Calculated properties

crystal  symmetry  case  experiment  method  result
SnGd3O  Pnma  -  -  DFT-HSE06  calculated band gap 0.0 eV
COS (carbonyl sulfide)  R3m  -  -  r2SCAN+rVV10  net magnetic moment μ 0.0 Bohr magnetons per atom
CaIn2O4 (calcium indate)  Fd-3m  -  -  HSEsol  heat of formation -2.1 eV atom⁻¹
rhombohedral Sn2K2O3  -  -  density 3.98 g/cm³ (rhombohedral)  DFT-HSE06  calculated Eg^dir 1.78 eV; calculated band-gap energy (incl. SOC) 1.67 eV; density 3.99 g/cc; formation energy ΔEcp relative to the most competing phases -46 meV per atom
Al2CS  I-42d  P on S's site  -  the study of a defect (r2SCAN, against HSE06's band edges)  energy of formation of the defect with the Fermi energy at the gap centre, in the growth limit that favours it 1.47 eV
IrMg2Si  P6_3/mmc  -  -  DFT-r2SCAN  modulus of rigidity (G) 77 GPa; modulus of elasticity 190 GPa
baddeleyite (zirconia)  -  -  -  DFT-r2SCAN  ε_STH − ε_VBM 1.26 eV; EST(h⁺) 0.384 eV
Co3InSnS2  R-3m  -  -  DFT-r2SCAN  density 7.32 g/cc; formation energy ΔEcp relative to the most competing phases 34 meV per atom; cohesion energy 4.01 eV atom⁻¹
TiTa3C4  Pm-3m  -  -  DFT-PBEsol  bulk modulus B 328 GPa
Ni3Ta2Ge  P6_3/mmc  (10-12) slab  -  DFT-r2SCAN  work function 4.0 eV
Ga2Pd3Y  P6/mmm  (11-21) slab  -  DFT-r2SCAN  specific surface energy 1.2 J m-2
GeSb4Se7  P-3m1  (0001) slab  -  r2SCAN+rVV10  specific surface energy 0.2 J m-2
CaAlO4B  Ccc2  -  -  r2SCAN+rVV10  density 2.63 g/cc; formation energy ΔEcp relative to the most competing phases 34 meV per atom; cohesion energy 6.55 eV atom⁻¹
LaMo2SbO9  C2/c  Sn on Sb's site  -  the study of a defect (r2SCAN, against HSE06's band edges)  energy of formation of the defect with the Fermi energy at the gap centre, in the growth limit that favours it 1.34 eV
TiNbMo  Fmm2  (001) surface  -  r2SCAN+rVV10  specific surface energy 2.4 J m-2
InSiSe3  P-31m  -  -  r2SCAN+rVV10  Eb (hydrogenic donor) 14.7 meV; aB* of a hydrogen-like donor 40.0 angstrom; ε_static (point-charge screening) 12.4